Computed values

formula & space group & functional & result \\
\hline
scandium aluminum silver selenide (ScAl$_4$AgSe$_8$) & R3m, rhombohedral & PBEsol & bulk modulus B 70 GPa \\
SbInO$_3$ & Pna2$_1$, orthorhombic & MACE-MPA-0+D3(BJ) (machine-learned potential) & cell volume per atom 14 Å3/atom \\